First-principles data

(0 1 0) Ti2CN surface in C2/m, 4.5 Å slab; r2SCAN; mean density of states in a window of roughly ±0.2 eV centred on EF 0.351 states/eV per atom
(1 1 0) CoTi surface in Pm-3m, 12.5 Å slab; LDA (remark: doubtful); mean density of states in a window of roughly ±0.2 eV centred on EF 0.939 states/eV per atom
(1 1 0) PtNiGe2 surface in Pmc21, 12.4 Å slab; PBE; mean density of states in a window of roughly ±0.2 eV centred on EF 0.333 states/eV per atom
(10-10) hexagonal close-packed Ru surface, 9.3 Å slab; optB88-vdW; mean density of states in a window of roughly ±0.2 eV centred on EF 1.383 states/eV per atom
ZrTiSi2 in Pmc21, (010) surface, 15.5 Å film; RPBE; mean density of states in a window of roughly ±0.2 eV centred on EF 0.643 states/eV per atom
(0 0 1) B33 ZrNi surface, 8.1 Å slab; r2SCAN; mean density of states in a window of roughly ±0.2 eV centred on EF 0.876 states/eV per atom
(11-20) WC-type NbN surface, 8.8 Å slab; LDA; mean density of states in a window of roughly ±0.2 eV centred on EF 0.543 states/eV per atom
(0 1 0) Ta2NbCN2 surface in Amm2, 4.6 Å slab; PBE; mean density of states in a window of roughly ±0.2 eV centred on EF 1.014 states/eV per atom
(1 1 0) zincblende TlBi surface, 19.4 Å slab; r2SCAN (remark: doubtful: the cells may differ in a second way, such as a distortion that only some of them made, so their differences needn't come from the stated change); mean density of states in a window of roughly ±0.2 eV centred on EF 0.160 states/eV per atom
PdNiGe2 in Pmn21; PBE; mean density of states in a window of roughly ±0.2 eV centred on EF 0.307 states/eV per atom
HfTiSi in Cmcm, (001) surface, 10.7 Å film; r2SCAN; mean density of states in a window of roughly ±0.2 eV centred on EF 1.113 states/eV per atom
Ti, film, in (0001) orientation,, ~9 Å thick, outermost Ti replaced by Ta; WC; mean density of states in a window of roughly ±0.2 eV centred on EF 1.736 states/eV per atom
(1 1 0) WMoN surface in Imma, 7.4 Å slab; revPBE; mean density of states in a window of roughly ±0.2 eV centred on EF 0.587 states/eV per atom
(1 1 0) Fe2Ni surface in I4/mmm, 7.0 Å slab; PBE; mean density of states in a window of roughly ±0.2 eV centred on EF 1.095 states/eV per atom; near-EF spin polarization -66.51 %; maximum local spin moment 2.865 μB
(1 0 0) TaWSi4 surface in Cmmm, 9.1 Å slab; vdW-DF-C09; mean density of states in a window of roughly ±0.2 eV centred on EF 0.505 states/eV per atom
(11-20) hexagonal WN surface in P-6m2, 5.7 Å slab; PBE (remark: doubtful); mean density of states in a window of roughly ±0.2 eV centred on EF 0.345 states/eV per atom
PtNiSi2 in P4mm; r²SCAN+rVV10; mean density of states in a window of roughly ±0.2 eV centred on EF 0.244 states/eV per atom; average vF 5.868 10⁵ m/s
(1 0 0) NaAlGe surface in P4/nmm, 10.4 Å slab; PBE; mean density of states in a window of roughly ±0.2 eV centred on EF 0.179 states/eV per atom
NaTh3 in Pm-3m; LDA; mean density of states in a window of roughly ±0.2 eV centred on EF 1.552 states/eV per atom
(1 0 0) MoSi2-type Ti2Pd surface in I4/mmm, 4.6 Å slab; AM05; mean density of states in a window of roughly ±0.2 eV centred on EF 1.583 states/eV per atom
InGaBAs3 in P3m1; PBE; mean density of states in a window of roughly ±0.2 eV centred on EF 0.051 states/eV per atom
(1 1 0) B2 GdCd surface, 21.0 Å slab; r2SCAN (remark: doubtful); mean density of states in a window of roughly ±0.2 eV centred on EF 0.650 states/eV per atom; near-EF spin polarization 0.93 %
W in Im-3m, (111) surface, 4.6 Å film; r2SCAN (remark: doubtful); mean density of states in a window of roughly ±0.2 eV centred on EF 0.530 states/eV per atom
Nb2W3 in C2/m; PBEsol; mean density of states in a window of roughly ±0.2 eV centred on EF 0.494 states/eV per atom
HfNbS4 in P2/m, sheet, 1 layer; LDA; mean density of states in a window of roughly ±0.2 eV centred on EF 0.411 states/eV per atom
hcp Rh in P63/mmc; rSCAN; mean density of states in a window of roughly ±0.2 eV centred on EF 1.593 states/eV per atom
(1 0 0) W5Mo2 surface in Fmmm, 7.9 Å slab; r2SCAN; mean density of states in a window of roughly ±0.2 eV centred on EF 0.801 states/eV per atom
HfSi, (10-10) film, about 13 Å thick, with Pt for the outermost Si; RPBE; mean density of states in a window of roughly ±0.2 eV centred on EF 0.521 states/eV per atom
NbMn, film, in (010) orientation,, ≈11-Å-thick layer, film plane {110} in the underlying cubic frame, outermost Mn exchanged for V; LDA; mean density of states in a window of roughly ±0.2 eV centred on EF 1.171 states/eV per atom; near-EF spin polarization 15.95 %; maximum local spin moment 1.451 μB
(1 1 0) L10 FePt surface in P4/mmm, 9.5 Å slab; PBE; mean density of states in a window of roughly ±0.2 eV centred on EF 0.876 states/eV per atom; near-EF spin polarization -50.56 %; maximum local spin moment 3.073 μB
(11-20) CoNiSi4 surface in R-3m, 7.5 Å slab; revPBE; mean density of states in a window of roughly ±0.2 eV centred on EF 0.378 states/eV per atom
VPtSi in F-43m; PBE; mean density of states in a window of roughly ±0.2 eV centred on EF 0.805 states/eV per atom; average vF 1.636 10⁵ m/s; near-EF spin polarization 98.80 %; maximum local spin moment 1.036 μB